DFT results

| Formula | Space group | Case | Theory | Remark | Result |
|---|---|---|---|---|---|
| diamond cubic Si | Fd-3m | Ni on Si's site, net spin 0 μB at charge 0 and 1 μB at charge -1 | DFT-HSE06 | the spin is unsure; such energies were too low in their lab check | vertical emission energy if radiative (electron capture at charge 0) 0.34 eV; vertical photoionization energy (electron release from charge -1) 0.68 eV; vertical emission energy if radiative (hole capture at charge -1) 0.46 eV; vertical photoionization energy (hole release from charge 0) 0.80 eV |
| monoclinic HfO2 | P21/c | S on O's site, on the O site with 3 Hf neighbours at a mean 2.08 Å, net spin 0 μB at charge +6 and 1 μB at charge +5, in a metastable form at charge +5 | DD-r2SCAN | it has rearranged away from the named sites; the same atoms are lower as another defect; one charge is never the lowest (negative U); an unsure charge correction; such values missed their lab check | vertical emission energy if radiative (electron capture at charge +6) 1.63 eV; vertical photoionization energy (electron release from charge +5) 6.16 eV |
| β-silicon nitride | P63/m | Fe_i, total spin moment of 2 μB in the 0 charge state and 3 μB in the -1 charge state, with a metastable structure in the 0 charge state | DD-r2SCAN | a lower electronic state was found; such values missed their lab check | vertical emission energy if radiative (electron capture at charge 0) 2.71 eV; vertical photoionization energy (electron release from charge -1) 4.72 eV; vertical emission energy if radiative (hole capture at charge -1) 2.23 eV; vertical photoionization energy (hole release from charge 0) 4.24 eV |